Computed values

At the DFT-r2SCAN level, η-Ti₃Cu₃O shows a lowest volume plasmon energy Ep of 9.63 eV.